crystal, symmetry, case, theory, remark, result, observed
monoclinic SrSiN2, P2_1/c, -, r²SCAN, -, volumetric mass density 4.33 g/cm³; E_compound − E_competing phases -90 meV/atom; atomization energy per atom 5.40 eV/atom, -
IrCuH8, I-4, -, r²SCAN+D4, -, atomic volume 7.4 Å3/atom, -
cubic Mn3ZnN, Pm-3m, -, PBE, -, volumetric mass density 7.22 g/cm³; E_compound − E_competing phases -24 meV/atom; atomization energy per atom 3.83 eV/atom; Fermi-level density of states 0.57 per eV per atom, -
ScCrS3, Pnma, -, r²SCAN, -, atomic volume 17.6 Å3/atom, -
fluorite-type SrCl2, Fm-3m, -, r²SCAN, -, bulk modulus B0 38 GPa, "bulk modulus 36.81 GPa (fluorite, single crystal, 298 K, adiabatic, Hill average from single-crystal elastic constants, Brillouin scattering)"
tetragonal KCu2As4, I4/mmm, -, r²SCAN, -, atomic volume 22.3 Å3/atom, -
hexagonal MoSi2N4, P6_3/mmc, -, derived from the RPA on formation and cohesion (on PBEsol's orbitals), -, RPA formation energy per N atom -1.65 eV, -
monoclinic Mo2SiSe6, P2, -, r²SCAN+D4, -, volumetric mass density 4.88 g/cm³; E_compound − E_competing phases 29 meV/atom, -
monoclinic Na2NiRhO6, C2/c, -, r²SCAN+U, -, volumetric mass density 4.26 g/cm³, -
Cs2NaTlF6, Fm-3m, -, r²SCAN, -, shear modulus 21 GPa; elastic modulus 53 GPa, -
trigonal Li3NdBi2, P-3m1, -, HSE06, 4f levels left out, theoretical E_gap 0.00 eV, -
rhombohedral RbGeBr3 (rubidium germanium tribromide), R3m, -, r²SCAN+rVV10, -, enthalpy of formation -1.17 eV/atom, -
orthorhombic Na3CuFeO4, C222_1, -, r²SCAN, -, enthalpy of formation -1.41 eV/atom, -
CaS2O6, R-3m, -, HSE06, -, magnetic moment 0.00 μB/atom, -
trigonal Sr2CaBr6, P321, -, r²SCAN+rVV10, -, magnetic moment 0.00 μB/atom, -
monoclinic BiVO4 (bismuth vanadium tetraoxide), P2_1/m, no spin, PBE, -, volumetric mass density 6.41 g/cm³; atomization energy per atom 5.29 eV/atom, "BiVO4 (pucherite, Pbcn): density 6.69 g/cm³"
trigonal Be10Al2C5N2, P-3m1, -, r²SCAN, -, theoretical minimum direct energy gap 2.48 eV, -
CaSO4, Cmce, -, r²SCAN, -, theoretical E_gap 6.89 eV, -
monoclinic CaCd2Fe(SO4)4, Pm, -, r²SCAN, -, volumetric mass density 4.00 g/cm³; E_compound − E_competing phases 25 meV/atom; atomization energy per atom 4.46 eV/atom, -
tetragonal LiMnSbO4, P4/nmm, transition: Néel, "r²SCAN+U fit to orders, mean field", -, MFA antiferromagnetic transition temperature T_N by energy-mapping analysis 346 K, -
ScTaRe2, Fm-3m, -, r²SCAN, -, bulk modulus B0 228 GPa, -
orthorhombic KBO2 (potassium metaborate), Cmc2_1, -, HSE06, -, enthalpy of formation -2.32 eV/atom, KBO2 (R-3c): formation enthalpy -981.6 kJ/mol (298.15 K)
tetragonal Li5BO4, I4_1md, -, r²SCAN+rVV10, -, enthalpy of formation -2.19 eV/atom, -
orthorhombic YSeCl, Pnma, -, HSE06, -, theoretical E_gap 2.07 eV, -